DFT results

Q: What does DFT-r2SCAN give for a neutral F interstitial in KCrC4H4O10 (space group C2/m) (40-atom cell)?
A: The total magnetization of the cell is 5 μ_B and the maximum local spin moment is 2.547 μ_B.

Q: What does DFT-HSE06 give for a neutral S vacancy defect (Vac_{S}) (5-fold site) in La4MnOS6 (space group P6_3mc) (24-atom cell) (remark: not the ground state; doubtful)?
A: The calculated largest spacing between adjacent energy levels near the Fermi level is 1.684 eV.

Task: estimate the EAM (force field) result for Ni3CoPt2 (space group Pm).
Answer: bulk modulus B 200 GPa

Q: What does PET-OMAD-S (machine-learned potential) give for W6Nb3Mo3Pt4 (space group Fmm2)?
A: The GH is 74.37 GPa, the Hill Young's modulus EH is 203.8 GPa, the maximum zone-centre phonon frequency ω_max of the modelled cell is 231.5 cm-1, the mixing enthalpy with respect to P-4m2 W3Mo3Pt2 and P-4m2 W3Nb3Pt2 is -3.499 meV atom⁻¹, the polycrystalline Poisson's ratio ν (Hill average) is 0.370 and the longitudinal wave velocity of the polycrystalline aggregate is 4.716 km/s.